First-principles data

A Ti_Al-H_i pair in wurtzite aluminum nitride (defect charge -1, Cs point symmetry) was studied in RPBE at r²SCAN's lattice, where its bond length H-Ti (at the defect) equals 1.736 Å.